a learned potential, Reuss's bound at 300 K, on a structure that the potential relaxed and DFT didn't predicts that Ti₅N₄ in I4/m has a Reuss bulk modulus at 300 K by a learned potential of 237.4 GPa.
a learned potential, Reuss's bound at 300 K, on a structure that the potential relaxed and DFT didn't gives TaMo₂C₃ in P6₃/mmc a Reuss bulk modulus at 300 K by a learned potential of 342.4 GPa.
a learned potential, Reuss's bound at 300 K, on a structure that the potential relaxed and DFT didn't predicts that MgSc₆C₂O₆ in Fm3̄m has a Reuss bulk modulus at 300 K by a learned potential of 171.1 GPa.